| Crystal | Method | Remark | Result |
|---|---|---|---|
| the reaction Al(C2H5)2* → Al(C2H5)* + C2H5* on Al-terminated RuAl(100) | rev-vdW-DF2 | - | Al–C distance in the transition state, breaking bond 3.59 Å; magnitude of the imaginary vibrational wavenumber at the saddle point, slab kept rigid 28 cm⁻¹; total net Bader charge of the adsorbed species in the TS geometry -1.19 e; zero-point vibrational energy correction to the forward reaction barrier -0.05 eV |
| elementary step Al(CH3)2ClF* + TiF3* → Ti(CH3)F3* + Al(CH3)ClF* on the Al-terminated (110) surface of γ-TiAl | rev-vdW-DF2 | the saddle is only one stage's, and another may be higher; the barrier may be too low, as DFT didn't follow the whole path; DFT didn't follow the whole path | Al–C distance in the transition state, breaking bond 2.87 Å; r(C···Ti) of the newly forming bond in the transition structure 2.27 Å; magnitude of the imaginary vibrational wavenumber at the saddle point, slab kept rigid 46 cm⁻¹; total net Bader charge of the adsorbed species in the TS geometry -2.18 e; zero-point vibrational energy correction to the forward reaction barrier -0.01 eV |